First-principles data

Calculations on Ga3In2N4Sb (Cm) with PBEsol (remark: without LO-TO splitting) yield an ω_max(Γ) of 604 cm^-1.
Calculations on Al2TeSe4 (I4/m) with PBEsol yield a bulk modulus B of 24 GPa.